DFT results

Formula; Symmetry; Case; Functional; Remark; ²⁷Al Fermi contact coupling A_iso [MHz]; Axial part b of the aluminum-27 hyperfine interaction (A∥ = A_iso + 2b) [MHz]
α-Al2O3; R-3c; Y on Al's site next to Zn on Al's site, charge 0, spin 1/2, about C1 symmetry, nucleus: Al with 6 O at 1.85 to 1.96 Å, 1.92 Å from the atom with the most spin; DD-PBE0 on HSE06 geometries; the isotropic part lacks core polarization; -17.2; 1.41
ZrHfO4; Pc; nearest-neighbor La_Zr–Al_Zr pair, polar orthorhombic phase, Hf and Zr in alternate (001) planes, charge -1, spin 1/2, about C1 symmetry, nucleus: Al with 4 O at 1.82 to 1.87 Å, part of the defect, 2.82 Å from the atom with the most spin; r2SCAN on HSE06 geometries; "this charge is never the stable one; the isotropic part lacks core polarization"; -11.5; 0.70